Crystal & Space group & Method & Remark & Formation energy [eV per atom] \\
\hline
Cd$_3$ZnS$_4$ (cadmium zinc sulfide) & R$\bar{3}$m & PET-MAD-S 1.6 (machine-learned potential) & - & -0.73 \\
AgSbO & Pnma & PBEsol & doubtful: two programs disagree under PBEsol & -0.27 \\
PtTlAsO$_6$ & P312 & HSE06 & doubtful: it includes the strain energy of another functional's geometry & -0.89 \\
MgCdCu3Sn & P63mc & PET-OMAD-S (machine-learned potential) & - & -0.09 \\
NbWTa$_2$Te$_8$ (niobium tungsten tantalum telluride) & Pmm2 & r²SCAN & doubtful: it includes the strain energy of another functional's geometry & -0.34 \\
NbV$_2$C (niobium vanadium carbide) & Cmcm & PET-OMat-S (machine-learned potential) & - & -0.36 \\
Ti-Ir-Cu-Al compound Ti$_3$Ir$_2$Cu$_2$Al & Pmm2 & r²SCAN & doubtful: it includes the strain energy of another functional's geometry & -0.43 \\
InAuSSe & P4mm & LDA & doubtful: it includes the strain energy of another functional's geometry & -0.25 \\